DFT results

According to r2SCAN, an N vacancy near the Si3N4/polar-Al0.25Ga0.75N interfaces (amorphous Si3N4 on Al0.25Ga0.75N(000-1) (N face), interface no. 2, 1.4 Å from the interface into the Si3N4, site with 3 Si nearest neighbours) (remark: one site in one model; shallow levels aren't counted) has a stable charge state at the VBM of Al0.25Ga0.75N of 1 e and an equilibrium charge state with EF at the conduction band edge of Al0.25Ga0.75N of -1 e.

At the r2SCAN level, the Σ21 (4-21)[11-2] symmetric tilt grain boundary in rock-salt HfN (remark: not checked against measurements) shows a W_sep (to plain, relaxed crystal faces) of 2.90 J/m² and a bulk W_sep on the GB planes of 4.66 J/m².